Simulation summary

- Bi_6 cluster on 1L-MoTe$_2$, best structure from the search, no reaction with the substrate: HSE06+D3(BJ)//r2SCAN+rVV10 (remark: the same calculation in r2SCAN+rVV10 missed its lab check) binding energy per atom against isolated adatoms (positive if bound) 1.72 eV, binding energy per atom against free atoms (positive if bound) 2.40 eV, energy to split into adsorbed clusters of 4 and 2 atoms 1.53 eV